First-principles data

According to r²SCAN, Ga36AsN35 (space group Pm) has a net spin moment of 0.0 μB per atom. According to r²SCAN, La3Ni4Br (space group R-3m) has a formation enthalpy of -0.7 eV atom⁻¹. At the r²SCAN level, FeCoAl2 (space group P4/mmm) shows a net spin moment of 0.2 μB per atom. According to HSE, KScSe2 (space group R-3m) has a calculated band gap of 2.3 eV. At the HSE06 with spin-orbit coupling level, ordered Mg0.5Hg0.5Te (space group P-4m2) shows a calculated band gap of 1.1 eV. At the the study of adsorption in HSE06+D4 (starting from r2SCAN+rVV10's structures) level, the (130) surface of BaHfSe3 (space group Cmcm) shows a CO adsorption energy (HSE06+D4) of -0.80 eV. According to r2SCAN+rVV10, CuAsTe (space group Pnma) has a net spin moment of 0.0 μB per atom. According to r²SCAN, RhSnF7 (space group Imma) has a shear modulus of elasticity of 20 GPa and a Young's modulus E of 50 GPa.